r2SCAN+rVV10 run on polar orthorhombic (Pca21) ZrO2 with S on 6.25% of the anion sites, stress-free, Zr32O60S4 cell, uniform polarization reversal with oxygen crossing the cation planes, through Pbcm finished: mean travel of the anions relative to the cations = 0.544 Å, effective charge of an anion over its travel = -2.06 e